Calculations on Fe₄BeGeB₂ in I4/mcm, no. 140 with r2SCAN meta-GGA yield a shear modulus of 115 GPa and a Young's modulus of 289 GPa. Calculations on CaCu₈Cd₁₅In₇BS₃₂ in P1, no. 1 with r²SCANh yield a formation energy of -0.76 eV per atom. Calculations on Rh₂GaAs in P2₁, no. 4 with r²SCAN+rVV10 yield a density of 10.05 g/cm³, a cohesive energy of 4.97 eV/atom and a states at Fermi level of 0.148 per eV per atom. Calculations on CeNiGa in Pnma, no. 62 with r2SCAN meta-GGA (remark: the magnetic order is undecided) yield a net magnetic moment of 0.00 μB per atom. With r²SCAN, at 300 K with vibrations, we obtain for Sc₂Os in I4/mmm, no. 139 a volume at 300 K with vibrations by r2SCAN of 20.36 Å³ per atom. Calculations on HfZr3N4 in Pm-3m with DFT (PBEsol) yield a bulk modulus of 274 GPa. With HSE06 (on a learned potential's structures, which DFT didn't relax again where its forces were small, with any size correction from that potential's own relaxations, and in HSE06's lattice), we obtain for byströmite (MgSb₂O₆) (ion: Cu, by: interstitial, directions: 1) a migration barrier for interstitial Cu along the easiest path, by HSE06 of 1.07 eV. Calculations on SnTeO₄F₂ in Pbcn, no. 60 with r²SCAN+rVV10 yield a density of 5.85 g/cm³, an energy above competing phases of 31 meV/atom and a cohesive energy of 4.06 eV/atom.